With HSE06, we obtain for a neutral Na-on-Cu antisite in CuNaS (space group P6_3/mmc) (supercell of 24 atoms) a calculated largest energy gap near the Fermi level of 1.582 eV and a calculated energy gap between occupied and unoccupied states of 1.582 eV.
With LDA, we obtain for an Ag substitutional on Ir in AlIrV6 (space group Pm-3) (1-in-4 replacement) a density of states within about 0.4 eV of the Fermi energy of 1.109 states/eV per atom.
Calculations on the (110) face of AlCr (space group Imma) (slab thickness = 3.7 Å) with TASK yield a work function φ of 4.00 eV.
With GGA-PBEsol, we obtain for Al substituting for Hg (next to 1 S and 3 Se) in Cd4Hg2S5Se (space group P3m1) (1 in 6) a substitutional energy of -1.12 eV.
With GGA-PBEsol, we obtain for the (010) face of Al2PN (space group Cm) (slab thickness = 10.4 Å) a calculated Eg^dir of 2.507 eV.
With HSE06, we obtain for the (10-10) face of AgGdSi (space group P-62m) (slab thickness = 18.1 Å) (remark: doubtful: the k-mesh, or the interpolation on it, may be too coarse) a work function φ of 2.76 eV.
With HSE06, we obtain for the (110) surface of CoPtNi3 (space group I4mm) (5.5 Å film) a net magnetic moment μ of 1.06 μB/atom.
Calculations on the (001) face of MnTiO4 (space group P2/c) (slab thickness = 4.9 Å) with GGA-PBEsol (remark: not the ground state) yield a highest spin moment of any atom of 2.358 Bohr magnetons.
Calculations on neutral C at an interstitial site in Al3CoRu2 (space group P4/nmm) (pure-element reservoirs, 24-atom supercell) with r²SCAN (remark: doubtful) yield a formation enthalpy of 1.60 eV.
With r²SCAN, we obtain for the (010) face of Hf3P (space group Cmcm) (slab thickness = 10.2 Å) a surface energy of 2.03 J/m^2.
With HISS+SOC, we obtain for the (001) face of ZnAu (space group P2_13) (slab thickness = 10.0 Å) (remark: doubtful: it includes the strain energy of another functional's geometry) a surface energy of 0.99 J/m^2.
Calculations on Ni3Pd3GeSi5 (space group P4mm) with GGA-PBEsol yield a density of states within about 0.4 eV of the Fermi energy of 0.307 states/eV per atom.
Calculations on the (11-20) face of Pd2PtTe3Se3 (space group P3m1) (slab thickness = 7.8 Å) with GGA-PBEsol yield a surface energy of 0.86 J/m^2.
With r²SCAN, we obtain for the (010) face of PdIrSi2 (space group P2_1/m) (slab thickness = 3.5 Å) a work function φ of 4.73 eV.
With HSE06, we obtain for a neutral Rb monovacancy in PtRb2H6 (space group Fm-3m) (supercell of 36 atoms) a calculated largest energy gap near the Fermi level of 4.651 eV, a calculated energy gap between occupied and unoccupied states of 0.000 eV, a total magnetization of the cell of 1 Bohr magnetons and a highest spin moment of any atom of 0.024 Bohr magnetons.
With r²SCAN, we obtain for neutral O at an interstitial site in SnRhHf (space group P-62c) (supercell of 36 atoms) a density of states within about 0.4 eV of the Fermi energy of 0.295 states/eV per atom.
Calculations on a (101)-oriented slab of ZnPtTi4 (thickness t ≈ 9 Å) with r²SCAN yield a calculated Eg of 0.00 eV.
With GGA-PBEsol, we obtain for Ti2TaWAl8 (space group Pm) a volume of 15.4 Å3/atom.
With r²SCAN, we obtain for a S substitutional on O in Zr4O (space group Pm-3m) (1-in-7 replacement) a density of states within about 0.4 eV of the Fermi energy of 0.742 states/eV per atom.
With GGA-PBEsol, we obtain for Li8Pb3 (space group C2/m) a calculated Eg of 0.00 eV.
Calculations on PbK2SSe (space group P2_1/m) with LDA (remark: doubtful: it includes the strain energy of another functional's geometry) yield an enthalpy of formation of -0.91 eV atom⁻¹.
Calculations on Ru5IrTa2Si4 (space group I4/mmm) with MACE-MPA-0 (machine-learned potential) yield a G_VRH of 95.57 GPa, an aggregate Young's modulus Y (VRH) of 257.9 GPa, a largest normal-mode wavenumber at the simulation cell's Brillouin-zone center of 394.9 1/cm, an excess enthalpy over a mechanical mixture of P4/mmm TaRu3Si2 and P4/mmm TaIr3Si2 of 5.151 meV per atom, a Poisson's ratio (Voigt–Reuss–Hill average) of 0.349 and a longitudinal sound velocity vl (polycrystalline) of 5.926 km s⁻¹.
Calculations on a neutral In monovacancy in InAgMg2Ba (space group I4mm) (pure-element reservoirs, 45-atom supercell) with SevenNet-l3i5 (machine-learned potential) yield a formation enthalpy of 0.89 eV.
With r²SCAN+rVV10, we obtain for Cu substituting for Mn (site 3 of 3) in La2Mn3RhP4 (space group P-4m2) (1 in 9) (remark: doubtful: the cells may be in different spin or electronic states, so their differences needn't come from the stated change) a substitutional energy of -2.03 eV.